NaLaZr2O6 (Imm2) by r2SCAN -> electron effective mass 1.01 m_0
cubic ordered Ba0.5Sr0.5Zr0.5Ti0.5O3 (F-43m, no. 216) by PBEsol -> electron effective mass 0.58 m_0
orthorhombic ScTaN2O (Cmmm, no. 65) by revPBE (remark: doubtful) -> electron effective mass 0.41 m_0
In4AlP2As3 (I-4m2) by r2SCAN+D3(BJ) -> electron effective mass 0.07 m_0